Within PBEsol on HSE06 geometries, the Re_i defect in c-Si (charge 0, spin 1/2, about D2 symmetry, nucleus: Si with 4 Si at 2.35 to 2.39 Å and 1 Re at 2.72 Å, 2.72 Å from the atom with the most spin, mean of 2 alike, the higher in isotropic coupling's size of 2 such) (remark: not a gapped ground state in this method; sensitive to the k-mesh; rough, as it's sensitive to the k-mesh; the isotropic part lacks core polarization) is found to have an isotropic part of the ²⁹Si hyperfine tensor of 4.05 MHz and an axial component b of the ²⁹Si hyperfine tensor (A∥ = a + 2b) of -0.11 MHz.
Within r2SCAN on HSE06 geometries, O on C's site next to a vacancy of Si in 4H-SiC [P63mc] (4H polytype, charge +1, spin 3/2, on the hexagonal site of C and the quasi-cubic site of Si, about Cs symmetry, nucleus: Si with 4 C at 1.83 to 1.89 Å, 1.83 Å from the atom with the most spin, mean of 2 alike) (remark: a state with opposed spins is lower; not HSE06's ground state; the isotropic part lacks core polarization) is found to have an isotropic part of the ²⁹Si hyperfine tensor of 11.3 MHz and an axial component b of the ²⁹Si hyperfine tensor (A∥ = a + 2b) of 0.18 MHz.
Within r2SCAN on HSE06 geometries, Si on N's site next to interstitial H in β-Si3N4 [P63/m] (charge +1, spin 1/2, on the N site with 3 Si at a mean 1.74 Å, about Cs symmetry, nucleus: Si with 4 N at 1.68 to 1.97 Å and 1 Si at 2.36 Å, 2.36 Å from the atom with the most spin) (remark: this charge is never the stable one; the isotropic part lacks core polarization) is found to have an isotropic part of the ²⁹Si hyperfine tensor of 1.51 MHz and an axial component b of the ²⁹Si hyperfine tensor (A∥ = a + 2b) of -13.5 MHz.
The C_Si-O_i complex in α-quartz SiO2 (charge +1, spin 1/2, about C1 symmetry, nucleus: Si with 4 O at 1.60 to 1.61 Å, 3.51 Å from the atom with the most spin) was studied in HSE (remark: the isotropic part lacks core polarization), where its isotropic part of the ²⁹Si hyperfine tensor equals 0.28 MHz and its axial component b of the ²⁹Si hyperfine tensor (A∥ = a + 2b) equals -0.33 MHz.